First-principles data

Compound; Space group; Case; Theory; Remark; Surface energy γ [J m⁻²]
BiCa2Pd2; C2/c; (010)-oriented surface, 5.6 Å thick layer; r2SCAN meta-GGA; -; 0.77
N2YZr; R-3m; (11-20)-oriented surface, 13.2 Å thick layer; HSE06 hybrid DFT; doubtful: it includes the strain energy of another functional's geometry; 2.60
MgRh2W; P4/mmm; (110)-oriented surface, 6.1 Å thick layer; HSE06 hybrid DFT; doubtful: it includes the strain energy of another functional's geometry; 2.16
Al7Zn2; P-31m; (10-10)-oriented surface, 12.7 Å thick layer; HSE06 hybrid DFT; doubtful: it includes the strain energy of another functional's geometry; 0.96
Ca2Pb; Pnma; (100)-oriented surface, 18.4 Å thick layer; vdW-DF2; doubtful: it includes the strain energy of another functional's geometry; 0.49
Ti3W2Zn; P4/mmm; (110) surface, 6.7 Å film; GGA-PBEsol; -; 2.44
Ag3Pt; Pm-3m; (311)-oriented surface, 7.3 Å thick layer; optB88-vdW; doubtful: it includes the strain energy of another functional's geometry; 1.43
Co4NiCu2; R-3m; (11-20) surface, 3.7 Å film; EAM (force field); -; 2.11
GeNi3; I4/mmm; (100)-oriented surface, 9.0 Å thick layer; GGA-PBEsol; -; 2.14
Au5Hf3; P4/mmm; (110)-oriented surface, 4.9 Å thick layer; r2SCAN meta-GGA; -; 1.31
Al3Co; P63/mmc; (0001)-oriented surface, 11.2 Å thick layer; GGA-PBEsol; -; 1.74
Rh3TiZr2; Immm; (001)-oriented surface, 14.6 Å thick layer; HSE06 hybrid DFT; doubtful: it includes the strain energy of another functional's geometry; 1.63